DFT results

Ta2NbW intermetallic in P4/mmm, tetragonal / DFT-r2SCAN / lightness (L*) 75 / CIELAB a* 3 / b* value 0.00 / colour coordinate C* (CIELAB) 3
Sc2CoNiGa10 intermetallic in P4/mmm, tetragonal / DFT-r2SCAN / Ni quadrupolar coupling magnitude 2.92 MHz / max. NQR freq. (Ni) 1.46 MHz